Simulation summary

compound  symmetry  system  functional  remark  result  experiment
rhombohedral Na2ZnO2  R-3m, No. 166  using the Na2NiO2 cell parameters  DFT-PBEsol  -  lowest optical-branch frequency at the BZ center (negative for an imaginary mode) 90.00 1/cm  -
cubic NiGe  P213, No. 198  using the NiSi cell parameters  AM05  -  electronic DOS in a window of about ±0.2 eV centered on the Fermi energy 0.340 states/eV per atom  -
orthorhombic K2AgI2Br  Immm, No. 71  -  MS2  doubtful: it includes the strain energy of another functional's geometry  formation energy per atom -1.2 eV/atom  -
orthorhombic Ca3ZnO4  Cmmm, No. 65  -2.4% strain along [001], no Poisson relaxation  DD-RSH-CAM  -  theoretical Eg (direct) 6.353 eV  -
orthorhombic TiO2  Ibam, No. 72  -  DFT (LDA)  doubtful: it includes the strain energy of another functional's geometry  formation energy per atom -3.2 eV/atom  TiO2 (phase not stated): formation enthalpy -939.7 kJ/mol (298.15 K)
orthorhombic PdIrGeSi  Cmmm, No. 65  -  optPBE-vdW  -  electronic DOS in a window of about ±0.2 eV centered on the Fermi energy 0.386 states/eV per atom  -
ZrVI6  P-31m  at 2 GPa  r²SCAN+D3(BJ)  not the ground state  total magnetic moment per atom 0.4 μB per atom  -
BaCa3Se4  Cmmm  -  DFT-PBEsol  without LO-TO splitting  highest phonon wavenumber at q = 0 (without LO–TO splitting) 227 1/cm  -